{"formula": "cobalt disilicide", "sg": "Fm-3m, cubic", "case": "CaF2 structure, [100] tensile test at a constant negative hydrostatic pressure of magnitude 2 GPa, other stresses relaxed, stress and strain zeroed at that pressure", "xc": "r²SCAN", "remark": "run without spin, though a magnetic state lies lower at the highest stress; past the first instability in r2SCAN", "length of the most stretched Si–Si bond at 15% tensile strain [Å]": 3.065, "length of the most stretched Si–Si bond at 17.5% tensile strain [Å]": 3.132, "length of the most stretched Si–Si bond at 20% tensile strain [Å]": 3.199, "length of the most stretched Si–Si bond at 22.5% tensile strain [Å]": 3.265, "length of the most stretched Si–Si bond at 25% tensile strain [Å]": 3.332, "length of the most stretched Si–Si bond at 27.5% tensile strain [Å]": 3.399}
{"formula": "tungsten disilicide", "sg": "I4/mmm, tetragonal", "case": "C11b-type structure, under isotropic tensile stress", "xc": "r²SCAN", "remark": "past the first instability in r2SCAN", "separation r(Si–Si) of the neighboring atoms pulled apart most on loading to 10% mean linear strain [Å]": 2.963, "separation r(Si–Si) of the neighboring atoms pulled apart most on loading to 12% mean linear strain [Å]": 3.054, "separation r(Si–Si) of the neighboring atoms pulled apart most on loading to 14% mean linear strain [Å]": 3.194}